First-principles data

compound; space group; case; functional; Fröhlich scattering rate for electrons in the pristine material at 600 K [per ps]; thermoelectric power from AMSET for 10¹⁹ electrons/cm³ at 600 K [uV/K]
CuAuAl2Te4; #82; temperature: 600, bands: hse06, carriers: electrons, doping: 19; AMSET without the carriers' screening of phonons (r²SCAN's bands fitted to HSE06's, with spin-orbit coupling); 29.1; -148
SnGeTe2; R3m; temperature: 600, bands: hse06, carriers: electrons, doping: 19; AMSET without the carriers' screening of phonons (r²SCAN's bands fitted to HSE06's, with spin-orbit coupling); 30.8; -307
Zn2BiSb3; P41; temperature: 600, bands: hse06, carriers: electrons, doping: 19; AMSET without the carriers' screening of phonons (r²SCAN's bands fitted to HSE06's, with spin-orbit coupling); 14.9; -456
Sn3TeSe2; Pnma; temperature: 600, bands: hse06, carriers: electrons, doping: 19; AMSET without the carriers' screening of phonons (r²SCAN's bands fitted to HSE06's, with spin-orbit coupling); 78.8; -351